DFT results

At the DFT-r2SCAN level, interstitial Zn in Sr2AuGe2 in C2/m (remark: with one Au atom pushed out of its site, with the framework broken) shows a binding energy of one added Zn atom of -0.93 eV.
According to DFT-r2SCAN, a Zn interstitial in lutetium pyrogermanate in #12 (remark: with the framework broken) has a binding energy of one added Zn atom of -2.40 eV.
According to DFT-r2SCAN, a Zn interstitial in ordered TiGe0.75Si0.25 in #11 has a binding energy of one added Zn atom of -3.07 eV, a voltage for one added Zn atom of -1.54 V, a volume that one added Zn atom takes up of 17.9 Å³ and a change of the cell's net moment with one Zn atom added of 0.00 μB.
At the DFT-r2SCAN level, a native Zn interstitial in O4 Ru1 Zn1 in #13 (remark: may include the filling of a band) shows a binding energy of one added Zn atom of 2.14 eV and a voltage for one added Zn atom of 1.07 V.
According to DFT-r2SCAN, a Zn interstitial in Ga1 N3 Zr4 in #194 has a binding energy of one added Zn atom of -0.11 eV, a voltage for one added Zn atom of -0.06 V, a volume that one added Zn atom takes up of 8.0 Å³ and a change of the cell's net moment with one Zn atom added of 0.00 μB.
According to DFT-r2SCAN, a Zn interstitial in C2 Hf1 Mo1 in #160 has a binding energy of one added Zn atom of -5.44 eV, a voltage for one added Zn atom of -2.72 V, a volume that one added Zn atom takes up of 13.6 Å³ and a change of the cell's net moment with one Zn atom added of 0.00 μB.
At the DFT-r2SCAN level, a Zn interstitial in Ge2 Mg5 Sr1 in #71 shows a binding energy of one added Zn atom of -1.27 eV, a voltage for one added Zn atom of -0.63 V, a volume that one added Zn atom takes up of 18.1 Å³ and a change of the cell's net moment with one Zn atom added of 0.00 μB.
According to DFT-r2SCAN, a Zn interstitial in Mg2As2O7·2H2O in #14 (remark: with the framework broken) has a binding energy of one added Zn atom of -0.22 eV.
At the DFT-r2SCAN level, interstitial Zn in LaIrO3 in Pnma (remark: with the framework broken) shows a binding energy of one added Zn atom of -2.52 eV.
At the DFT-r2SCAN level, a Zn interstitial in Co7 Fe9 in #221 (remark: with the framework broken) shows a binding energy of one added Zn atom of -6.25 eV.
At the DFT-r2SCAN level, a Zn interstitial in N5 Sc4 Zr1 in #71 shows a binding energy of one added Zn atom of -6.83 eV, a voltage for one added Zn atom of -3.41 V, a volume that one added Zn atom takes up of 16.1 Å³ and a change of the cell's net moment with one Zn atom added of 0.00 μB.
At the DFT-r2SCAN level, a Zn interstitial in Si2 Sm2 Tm1 in #127 (remark: 4f moments left out) shows a binding energy of one added Zn atom of -1.41 eV, a voltage for one added Zn atom of -0.71 V, a volume that one added Zn atom takes up of 12.0 Å³ and a change of the cell's net moment with one Zn atom added of -3.09 μB.
At the DFT-r2SCAN level, a Zn interstitial in iridium monoboride in #187 (remark: for that concentration alone, with the framework broken) shows a binding energy of one added Zn atom of -2.17 eV.
At the DFT-r2SCAN level, interstitial Zn in Fe5AlSi4 in P4/mmm (remark: with the framework broken) shows a binding energy of one added Zn atom of -6.91 eV.
According to DFT-r2SCAN, a Zn interstitial in Bi1 O3 Sr1 in #14 has a binding energy of one added Zn atom of -0.14 eV, a voltage for one added Zn atom of -0.07 V, a volume that one added Zn atom takes up of 26.6 Å³ and a change of the cell's net moment with one Zn atom added of 0.00 μB.